Ti2Sn (P63/mmc) | optB86b-vdW (remark: doubtful: the average over energy may be far from the value at the Fermi level itself, and can even change the other way) | density of states within about 0.4 eV of the Fermi energy 0.942 states/eV per atom
trigonal Al5InN3P3 (P3m1, trigonal), Ge atom occupying a P lattice site (next to 3 Al and 1 In), 1 in 12 | r2SCAN+SOC | density of states within about 0.4 eV of the Fermi energy 0.080 states/eV per atom
rhombohedral Co3FeSi4 (R3, rhombohedral), neutral Co-on-Si antisite defect (next to 5 Co, 2 Fe and 6 Si), 32-atom cell | HISS | density of states within about 0.4 eV of the Fermi energy 0.113 states/eV per atom | spin polarization ratio near the Fermi energy 72.48 % | net spin magnetisation per cell 13 μB | max. atomic spin moment ms 1.883 μB
TiNb2WAl12 (Cmm2) | HSEsol | density of states within about 0.4 eV of the Fermi energy 0.140 states/eV per atom
hexagonal Mn2W (P63/mmc, hexagonal), Co atom occupying a Mn lattice site (site 1 of 2), 4.17% Co | HSE12 | density of states within about 0.4 eV of the Fermi energy 0.615 states/eV per atom
monoclinic MoSe6TaW (Cm, monoclinic), neutral Mo-on-Se antisite defect (site 3 of 6), 27-atom cell | r2SCAN+rVV10 | density of states within about 0.4 eV of the Fermi energy 0.290 states/eV per atom
HfPd14Al (P4/mmm), neutral C interstitial, 32-atom cell | MS-B86bl | density of states within about 0.4 eV of the Fermi energy 0.857 states/eV per atom
monoclinic MoSe8V3 (Pm, monoclinic), neutral interstitial B atom, 24-atom cell | r2SCAN+rVV10 (remark: doubtful) | density of states within about 0.4 eV of the Fermi energy 0.346 states/eV per atom | spin polarization ratio near the Fermi energy -12.35 % | net spin magnetisation per cell 2.497 μB | max. atomic spin moment ms 1.276 μB
SrCa6Mg2 (P4/mmm), Y substituting for Ca (site 2 of 3), 1 in 24 | r2SCAN+SOC | density of states within about 0.4 eV of the Fermi energy 1.053 states/eV per atom
monoclinic RhY6Zn (C2/m, monoclinic), Al atom occupying a Zn lattice site, 1 in 4 | r2SCAN+SOC | density of states within about 0.4 eV of the Fermi energy 1.155 states/eV per atom
monoclinic MoS4V (C2/m, monoclinic) | r2SCAN+D3(BJ) | density of states within about 0.4 eV of the Fermi energy 0.490 states/eV per atom
monoclinic Mo4Ta4W3 (C2/m, monoclinic), neutral Ta-on-Mo antisite defect (next to 3 Mo, 2 Ta and 3 W), 44-atom cell | SG4 | density of states within about 0.4 eV of the Fermi energy 0.572 states/eV per atom
L12 NbRu3, Re atom occupying a Nb lattice site, 1 in 8 | DFT-r2SCAN | density of states within about 0.4 eV of the Fermi energy 0.997 states/eV per atom
monoclinic Sb3Se2Te2 (C2/m, monoclinic), S atom occupying a Te lattice site, 12.5% S | mTASK (remark: doubtful: the cells may differ in a second way, such as a distortion that only some of them made, so their differences needn't come from the stated change) | density of states within about 0.4 eV of the Fermi energy 0.287 states/eV per atom
Y5SnTe4 (I4/m), neutral H interstitial, 30-atom cell | DFT (LDA) | density of states within about 0.4 eV of the Fermi energy 0.455 states/eV per atom
La3Ga3Al (P-1) | SG4 | density of states within about 0.4 eV of the Fermi energy 0.740 states/eV per atom
tetragonal Cu4Si4YZr (P4/mmm, tetragonal), Fe atom occupying a Cu lattice site, 25% Fe | DFT-PBEsol | density of states within about 0.4 eV of the Fermi energy 0.421 states/eV per atom | spin polarization ratio near the Fermi energy -4.80 % | net spin magnetisation per cell 1.07 μB | max. atomic spin moment ms 1.032 μB
hexagonal AlN2SiTi4 (P-6m2, hexagonal) | r2SCAN+D3(BJ)-ATM | density of states within about 0.4 eV of the Fermi energy 0.419 states/eV per atom
monoclinic Ca2P4SnZr (P2/m, monoclinic) | DFT-r2SCAN | density of states within about 0.4 eV of the Fermi energy 0.229 states/eV per atom
tetragonal MoSn2 (I4/mcm, tetragonal), Al atom occupying a Sn lattice site, 1 in 16 | DFT-PBEsol | density of states within about 0.4 eV of the Fermi energy 0.522 states/eV per atom
monoclinic BiIn2O5 (C2/c, monoclinic), N atom occupying an O lattice site (next to 2 Bi and 2 In), 1 in 20 | DFT-PBEsol (remark: doubtful: the average over energy may be far from the value at the Fermi level itself, and can even change the other way) | density of states within about 0.4 eV of the Fermi energy 0.170 states/eV per atom
orthorhombic Mg2RhSr (Cmcm, orthorhombic) | HSEsol | density of states within about 0.4 eV of the Fermi energy 0.411 states/eV per atom
ZrGe (C2/c) | DFT (LDA) | density of states within about 0.4 eV of the Fermi energy 0.389 states/eV per atom
orthorhombic Ni2Sc5Sn (Fmmm, orthorhombic), Pd atom occupying a Ni lattice site, 1 in 8 | BLYP | density of states within about 0.4 eV of the Fermi energy 1.163 states/eV per atom